First-principles data

[TPSS] NbMoS2Se2 (space group P-6m2), Sb substituting for Mo, 1 in 4 (remark: doubtful: it includes the strain energy of another functional's geometry): substitution energy E_sub = 4.22 eV
[DFT-LDA] NiCo4Si10 (space group C2/m), Ni_Si^× (site 1 of 5), 45 atoms/cell: mean outward relaxation of the nearest neighbours around the defect = -0.010 Å, largest host-atom relaxation distance = 0.024 Å
[HSE06@PBE] In2Ga4Se3S3 (space group Cm), sheet, 1 layer (remark: doubtful): E_vac − E_VBM = 6.49 eV
[DFT-LDA] orthorhombic germanium selenide: enthalpy of formation = -0.23 eV per atom; vs expt.: formation enthalpy -50.3 kJ/mol (298.15 K)
[SevenNet-0 (machine-learned potential)] ZnCdTe2(11-20) surface (space group P3m1), 8.8-Å-thick slab: γ_surf = 0.13 J m-2
[RPBE+D3] trigonal strontium digermanide(11-20) surface, 8.2-Å-thick slab: computed VBM–CBM gap = 0.00 eV
[DFT (PBEsol)] CoV2O4 (space group Fd-3m), neutral Li interstitial, 28-atom cell (remark: doubtful): largest host-atom relaxation distance = 0.361 Å
[DFT (PBEsol)] BaSrNb2O6 (space group P4/mmm), N substituting for O (site 3 of 3), 8.33% N: cell parameter a = 4.043 Å, cell parameter along the c axis = 8.104 Å, average of the 2 shortest interatomic distances from the doping site = 1.976 Å, relative change in volume per atom = 0.151 %